DFT results

(11-20)-oriented InAlPAs surface (R3m), 8.1 Å film / r2SCAN+rVV10 (remark: doubtful: it includes the strain energy of another functional's geometry) / surface energy: 0.79 J/m²
3R-moly disulfide (R3m), neutral S-site vacancy (site 1 of 2), under +1.5% of biaxial strain in the (0001) plane, 36-atom cell / HSE06@PBE (remark: doubtful) / computed widest gap near the Fermi level: 0.707 eV
Ni4GeSi3 (R3), Ag on the Ni site (next to 1 Ge, 6 Ni and 6 Si), 1 in 16 / MACE-MPA-0 (machine-learned potential) / substitution energy: 2.54 eV
(100)-oriented GeSi3 surface (P2/m), 19.2 Å film, hydrogen-capped / optB88-vdW / ionization potential: 4.88 eV
NiFe, (101)-oriented film, about 10 Å thick ({111} on the underlying cubic axes), with Al for the outermost Fe / GGA-PBEsol / work function: 4.80 eV
PtPdTe4 (P21/c), neutral Pt vacancy, 24-atom cell, from the pure elements / GGA-PBEsol / formation energy: 0.89 eV
WMoTe4 (Pmn2_1), nanosheet, 1 layer / DFT-LDA / density of states within about 0.2 eV of the Fermi level: 0.176 states/eV per atom
fcc Ir (Fm-3m), (001) surface, 9.7 Å film / AM05 / density of states within about 0.2 eV of the Fermi level: 1.070 states/eV per atom